Computed values

α-elemental iron by r2SCAN -> magnetization M 2.56 Bohr magnetons per atom [experimental value: saturation moment per atom = 2.2 μB (bcc, 0 K)]
tetragonal Si2C3 (I-4m2), B dopant on a C site (BC) (site 4 of 4), 1 in every 30 substituted by SevenNet-0 (machine-learned potential) -> substitution energy 1.89 eV
theta-aluminium oxide(1 0 0), film thickness 17.4 Å by PBE -> avg. NN distance r_NN 1.800 angstrom, film thickness t from the outermost nuclear positions 15.50 angstrom, smallest interatomic separation 1.760 angstrom
orthorhombic NbSb2O7F (Cmmm) by PBE (remark: doubtful) -> density of states N(E) averaged over approximately E_F ± 0.4 eV 0.054 states/eV per atom